Compound & Space group & Case & Method & Mean nearest-neighbour (NN) distance of ruthenium for a coordination number of 12 [angstrom] & Mean nearest-neighbour (NN) distance of palladium for a coordination number of 12 [angstrom] \\
\hline
monoclinic Co$_{8}$RuPd & P2/m & 1/1 superlattice & GGA-PBEsol & 2.532 & 2.563 \\